First-principles data

LDA run on MgAuCu2 (I4/mmm) finished: electronic DOS in a window of about ±0.4 eV centered on the Fermi energy = 0.299 states/eV per atom